With HSE06 hybrid DFT, we obtain for AlNaTe2 (I4/mcm, no. 140) a calculated direct gap Eg^dir of 2.06 eV.
With HSE06 hybrid DFT, we obtain for AlBa4SbO8 (Cmmm, no. 65) a calculated direct gap Eg^dir of 4.49 eV.